Relaxed structures from a DFT study of the aqueous equilibrium [Mn(NO3)(H2O)5]⁺ + NO3⁻ ⇌ [Mn(NO3)2(H2O)4] + H2O; ligand, in any protonation state: nitrate

They can include metastable forms and fragments. Learned potentials proposed many of the starting structures.

A dissolved species (8 H, 1 Mn, 2 N and 10 O atoms, sextet), relaxed in B3LYP-D4 in a continuum of water:
21
pbc="F F F"
Mn -0.096 0.267 0.216
O 0.001 -0.568 -1.959
N 0.531 -1.65 -2.344
O 1.347 -2.238 -1.593
O 0.241 -2.113 -3.453
O 0.816 1.227 2.235
N -0.313 1.313 2.789
O -1.304 0.896 2.124
O -0.448 1.779 3.919
O -0.132 -1.81 0.979
O 2.109 -0.063 -0.019
O -2.228 0.166 -0.464
O 0.013 2.323 -0.564
H 0.892 2.736 -0.575
H 0.351 -2.386 0.359
H -2.827 0.871 -0.171
H 2.594 -0.193 0.811
H 2.169 -0.913 -0.503
H -0.354 2.474 -1.451
H -2.353 0.094 -1.423
H -1.009 -2.214 1.083

A dissolved species (6 H, 1 Mn, 2 N and 9 O atoms, sextet), relaxed in B3LYP-D4 in a continuum of water:
18
pbc="F F F"
Mn -0.032 -0.067 -0.027
O 0.19 0.843 -2.07
N 1.446 0.702 -2.216
O 2.065 0.143 -1.277
O 2.013 1.098 -3.231
O -1.208 1.812 0.73
N -0.175 2.481 1.025
O 0.937 1.919 0.819
O -0.253 3.615 1.486
O 0.362 -2.142 -0.715
O 0.405 -0.771 1.995
O -2.119 -0.699 -0.346
H -2.323 -1.647 -0.394
H 1.297 -2.393 -0.777
H -0.025 -1.588 2.294
H -2.805 -0.308 0.218
H 0.297 -0.134 2.721
H -0.072 -2.865 -0.235

A dissolved species (4 H, 1 Mn, 2 N and 8 O atoms, sextet), relaxed in B3LYP-D4 in a continuum of water:
15
pbc="F F F"
Mn -0.081 0.13 -0.003
O -2.213 -0.561 0.145
N -2.145 -0.875 1.375
O -3.101 -1.338 1.976
O -1.026 -0.678 1.933
O 2.075 -0.335 0.46
N 2.021 -1.533 0.038
O 0.898 -1.912 -0.407
O 2.995 -2.269 0.063
O 0.084 2.157 0.678
O -0.207 0.619 -2.093
H -0.496 2.83 0.286
H 0.969 2.558 0.716
H 0.379 1.316 -2.433
H -0.152 -0.109 -2.734

A dissolved species (8 H, 1 Mn, 2 N and 10 O atoms, sextet), relaxed in B3LYP-D4 in a continuum of water:
21
pbc="F F F"
Mn 0.091 -0.131 0.338
O 0.43 -0.923 -1.815
N 0.047 -0.405 -2.904
O -0.69 0.61 -2.878
O 0.402 -0.907 -3.977
O 0.939 0.694 2.374
N -0.181 0.994 2.878
O -1.198 0.767 2.169
O -0.27 1.481 4.003
O -0.29 -2.124 1.177
O 2.258 -0.704 0.272
O -2.022 -0.133 -0.457
O 0.386 1.881 -0.533
H -0.04 1.862 -1.412
H 0.39 -2.802 1.032
H -2.643 0.426 0.036
H 2.87 -0.154 0.785
H 2.641 -0.763 -0.618
H -0.014 2.627 -0.058
H -1.975 0.251 -1.354
H -1.133 -2.546 0.944

A dissolved species with 12 outer waters (32 H, 1 Mn, 2 N and 22 O atoms, sextet), relaxed in B3LYP-D4 in a continuum of water:
57
pbc="F F F"
Mn -0.476 -0.541 -0.059
O -1.283 -1.147 -2.219
N -0.936 -0.668 -3.338
O -0.585 0.527 -3.414
O -0.943 -1.396 -4.341
O 1.148 -0.142 1.606
N 0.388 0.337 2.495
O -0.837 0.383 2.222
O 0.835 0.747 3.566
O -0.746 -2.562 0.754
O 1.421 -1.151 -1.036
O -2.701 -0.398 0.083
O -0.265 1.497 -0.846
H -0.386 1.373 -1.815
H 0.138 -3.006 0.795
H -3.124 0.433 0.425
H 2.23 -0.574 -0.98
H 1.46 -1.628 -1.902
H -0.898 2.216 -0.568
H -3.093 -0.546 -0.791
H -1.253 -3.094 0.097
O -1.861 3.487 -0.036
H -1.971 4.227 -0.651
H -1.47 3.868 0.805
O 1.581 -2.702 -3.275
H 0.872 -2.502 -3.908
H 1.299 -3.543 -2.842
O 1.72 3.436 2.423
H 1.903 3.128 1.504
H 1.731 2.631 2.966
O 2.134 2.649 -0.201
H 2.272 3.425 -0.766
H 1.27 2.262 -0.489
O -1.791 -3.765 -1.498
H -1.733 -2.906 -1.971
H -2.661 -4.137 -1.709
O 1.789 -3.549 0.417
H 1.518 -4.155 -0.306
H 1.873 -2.683 -0.039
O -3.795 1.912 1
H -4.706 2.104 0.733
H -3.223 2.576 0.536
O -0.918 4.276 2.329
H 0.02 3.971 2.399
H -1.447 3.622 2.843
O -2.526 2.281 3.484
H -1.89 1.564 3.291
H -3.146 2.214 2.725
O 0.699 -4.871 -1.809
H 0.725 -5.787 -2.123
H -0.256 -4.63 -1.732
O 3.626 0.382 -0.748
H 3.882 0.075 0.151
H 3.193 1.252 -0.587
O 3.916 -0.52 1.887
H 2.951 -0.37 1.972
H 4.323 0.12 2.491

A dissolved species with 12 outer waters (30 H, 1 Mn, 2 N and 21 O atoms, sextet), relaxed in B3LYP-D4 in a continuum of water:
54
pbc="F F F"
Mn -0.294 0.11 -0.353
O -0.116 0.513 -2.659
N 1.114 0.783 -2.611
O 1.657 0.723 -1.464
O 1.756 1.087 -3.608
O -0.668 2.249 -0.091
N 0.021 2.994 0.673
O 1.05 2.554 1.199
O -0.37 4.158 0.874
O 0.292 -1.977 -0.693
O -0.106 -0.309 1.774
O -2.446 -0.118 -0.457
H -2.786 -1.016 -0.216
H 1.278 -2.093 -0.66
H -0.446 -1.219 1.937
H -2.932 0.542 0.107
H -0.65 0.315 2.333
H -0.048 -2.492 0.078
O -2.849 -0.484 -3.212
H -2.792 -0.217 -2.268
H -2.096 -0.031 -3.623
O -1.631 1.45 3.068
H -2.004 1.163 3.915
H -2.403 1.548 2.46
O -0.952 -2.902 1.578
H -1.829 -2.977 1.131
H -0.82 -3.72 2.08
O 2.689 -0.69 1.925
H 1.73 -0.482 1.944
H 3.14 0.18 1.794
O 4.406 1.378 -1.193
H 3.46 1.234 -1.397
H 4.802 0.481 -1.303
O 2.96 -2.203 -0.269
H 2.906 -1.656 0.568
H 3.131 -3.11 0.029
O -1.75 -2.956 -2.417
H -2.123 -2.138 -2.819
H -0.926 -2.653 -1.981
O -3.143 4.238 0.27
H -2.18 4.311 0.442
H -3.55 4.929 0.814
O 5.244 -1.246 -1.497
H 5.995 -1.508 -0.943
H 4.452 -1.644 -1.06
O -3.098 -2.727 -0.065
H -3.996 -3.089 -0.045
H -2.714 -2.96 -0.952
O 3.936 1.743 1.482
H 3.162 2.329 1.477
H 4.171 1.644 0.524
O -3.594 1.713 1.156
H -4.527 1.6 1.394
H -3.506 2.648 0.827
